Task: estimate the PBEsol result for the neutral point defect V_Co (next to 2 Co and 10 Ir) in Co3 Ir5 (space group Cmmm, #65) (32-atom cell, Ir-rich growth conditions) (remark: doubtful).
Answer: E_f 2.3 eV

Q: What does PBEsol give for the neutral point defect V_Si in As2 Rb2 Si1 (space group Ibam, #72) (30 atoms per supercell, pure elements as reference)?
A: The E_f is 2.8 eV.